RhI3/Rh(111) / rev-vdW-DF2 / zero-point energy change on adsorption: 0.02 eV / net Bader charge on the adsorbate: -0.04 e / work function change on adsorption (one adsorbate per 1.01 nm²): -0.86 eV / highest harmonic wavenumber of the adsorbate: 160 cm-1
zinc-blende BP [F-43m], Cr_{B} defect / r2SCAN with HSE06 band edges (remark: unreliable, as a larger cell changes the relaxation energy greatly; this method missed its lab check on levels) / mean phonon energy (hole capture at charge 0): 35 meV
the reaction SiCl3CH3* → CH3* + SiCl3* on Ru(0001) / harmonic transition-state theory on RPBE//rev-vdW-DF2 (remark: further bonds break past the saddle) / log10 of the backward rate constant in s⁻¹ (300 °C, per site at unit coverages): -3.4 / log10 of the reaction probability per collision from the gas (300 °C): -16.1
gaseous ZnMe(nPr), name: methyl(propyl)zinc / ωB97X-D3(BJ) / shortest Zn-C distance (center to ligand): 1.945 Å / longest Zn-C distance (center to ligand): 1.956 Å / C-Zn-C angle: 180 degrees
the reaction star-C4* → CCC* + C* on Al-terminated RuAl(100), star-C4: three bare carbon atoms around a fourth / RPBE//rev-vdW-DF2 / activation barrier from the adsorbed reactant: 0.19 eV
polar orthorhombic (Pca21) ZrO2 with La on 6.25% of the cation sites and Ta on 6.25% of the cation sites, (001) film at 0% biaxial strain, one quasi-random Zr28La2Ta2O64 cell, single domain, axis 1 the long one and 3 along the polarization as counted from fluorite / r2SCAN+rVV10 (remark: not checked against measurements) / elastic constant C44: 83 GPa / elastic constant C55: 80 GPa / elastic constant C66: 116 GPa
Cu with native oxide, represented by Cu2O(100) bearing 5.6 bridging OH/nm², compared to a-SiO2 bearing 4.1 OH/nm², initial uptake of methoxo(methyl)bis(methylcyclopentadienyl)hafnium with no inhibitor, precursor at 10 Pa / transition-state theory on r2SCAN+rVV10 (no better than guessing on published processes) (remark: this method missed its lab check on sticking probabilities; first steps on ideal surfaces, not a film's selectivity; one patch of a glass that a learned potential made; the reference surface relaxed to a lower form; the slab has a lower form; this approach missed its lab check on selectivity) / log10 of the uptake rate on oxidised Cu over that on SiO2 (150 °C): -0.7 / log10 of the uptake rate on oxidised Cu over that on SiO2 (250 °C): -1.4 / log10 of the uptake rate on oxidised Cu over that on SiO2 (350 °C): -1.3
gas-phase reaction AlH(N(CH3)2)2 → AlH(N(CH3)2) + N(CH3)2 / optB88-vdW//PBE0-D3(BJ) (remark: not checked against measurements) / reaction enthalpy at 298 K: 358.5 kJ/mol
β-Si3N4(0001) with 6.0 NH2 and 6.0 NH per nm², band of the rock of NH2 bonded to Si (one mode per cell) at the reacting site after the step N-H* + SiH3(NiPr2) → N-SiH3* + HNiPr2, 1.5 nm² cell / rev-vdW-DF2 (remark: not checked against measurements; the product may have lower forms; less sure, as it couples to atoms that were held) / infrared intensity (per cell, field normal to the surface): 0.1 km/mol
the gas-phase dissociation TaF⁺ → Ta + F⁺ / ωB97M-V//ωB97X-D3(BJ) (remark: not checked against measurements; includes a large, rough spin-orbit shift; an atom's spin-orbit lowering may be too small) / dissociation energy at 0 K: 15.60 eV
wet-etch step in which aqueous F⁻ breaks the Si-Ge bond of the SiGe cluster model SiHF2-GeH3, 3 further explicit waters, etchant at 1 mol/L, associative path / ωB97M-V/SMD//B3LYP-D4 (remark: this method missed its lab check) / electronic energy of the reactant complex relative to the separated reactants: -23.5 kJ/mol / electronic energy of the first intermediate relative to the separated reactants (adduct): -82.3 kJ/mol / electronic energy of the second transition state relative to the separated reactants (Si-O forms): -57.5 kJ/mol / electronic energy of the second intermediate relative to the separated reactants (adduct): -59.9 kJ/mol / electronic energy of the third transition state relative to the separated reactants (Si-Ge breaks): -43.7 kJ/mol / electronic energy of the third intermediate relative to the separated reactants (with the bond broken and a new group on the center): -55.0 kJ/mol
amorphous In-Zn oxide (In:Zn = 1:1), Zn atom (neighbours O at 1.97, 1.97, 2.03 and 2.09 Å; H at 1.82 Å; nearest metal In at 2.90 Å; 1.82 Å from the defect) at interstitial H (charge 0; as H on metal; nearest metals Zn at 1.8 Å, Zn at 1.8 Å, Zn at 2.9 Å, Zn at 3.1 Å and In at 3.6 Å) / HSE06 on r2SCAN geometries (remark: a learned potential made the glass; this form is never the stable one in HSE06) / net s spin on the atom (in its PAW sphere): -0.011 electrons / net p spin on the atom (in its PAW sphere): -0.003 electrons / net d spin on the atom (in its PAW sphere): 0.050 electrons
Si44N62H26 supercell representing amorphous SiN:H with 20 at% H, reaction Si-H + NH3 → Si-NH2 + H2 of one molecule with one Si-H bond, at one 1.48 Å bond picked as typical, with the attacked Si bonded to H at 1.48, N at 1.73, N at 1.74 and N at 1.81 Å, and the leaving H to 1 Si / rev-vdW-DF2 on r2SCAN+rVV10 geometries (remark: the same calculation in r2SCAN+rVV10 missed its lab check on reaction energies; the glass is a bond-switching model; includes a lasting rearrangement of the glass) / reaction energy (from the free gas and the empty glass, with the by-product removed to the gas, negative if favourable): -0.33 eV
tetragonal BaTiO3 [P4mm], Na on Ba's site / r2SCAN (remark: the perfect host is probably unstable at 0 K) / distance from the Na atom to its nearest neighbour, O (charge +1): 2.28 Å / displacement of the Na atom from the lattice site (charge +1): 0.28 Å / distance from the Na atom to its nearest neighbour, O (charge -1): 2.52 Å / displacement of the Na atom from the lattice site (charge -1): 0.34 Å
gas-phase dissociative ionization e⁻ + CMe2 → CMe + CH3⁺ + 2 e⁻ / r2SCAN-D4//ωB97X-D3(BJ) (remark: not checked against measurements; a ground state's spin is unsure) / thermochemical threshold energy at 0 K: 13.44 eV
clean (110) surface of Cu, reaction MoO2Cl2 → MoO2Cl* + Cl* (dissociative adsorption), 1.08 nm² cell / r2SCAN+rVV10 (remark: not checked against measurements; a structure isn't fully relaxed) / reaction energy (from the separated reactants to the product, at the best site found): -3.12 eV